crystal & space group & case & functional & result \\
\hline
tetragonal BaCu2O4 & I4_1/a & - & r2SCAN & volumetric mass density 5.87 g/cm³; energy above the convex hull of competing phases 42 meV/atom; atomisation energy per atom 4.43 eV/atom \\
NiAs-type MgTe & P63/mmc & element: Te & r2SCAN+rVV10, harmonic & r2SCAN+vdW rms vibrational amplitude of Te per Cartesian direction at 298 K 0.098 Å \\
trigonal ZnGa4Se5 & P3m1 & - & r2SCAN with independent particles and HSE06's gap, at long wavelengths & long-wavelength birefringence in the independent-particle approximation 0.015; long-wavelength refractive index (IPA) 2.71 \\
hexagonal FeCo3Ni2 & P-62m & - & r2SCAN & cell volume per atom 11 Å3/atom \\
cubic Mg6GeO8 & Fm-3m & - & HSE06 & heat of formation -2.6 eV/atom \\
monoclinic Ag4Ni3O8 & C2/m & - & r2SCAN+U+rVV10 & volumetric mass density 7.13 g/cm³; energy above the convex hull of competing phases 151 meV/atom; electronic DOS g(E_F) 0.24 per eV per atom \\
monoclinic Y3Pd7Au2 & P2/m & - & r2SCAN+rVV10 & net spin moment 0.0 Bohr magnetons per atom \\
cubic LiFe2V3O8 & P4_332 & - & r2SCAN+U & cell volume per atom 10 Å3/atom \\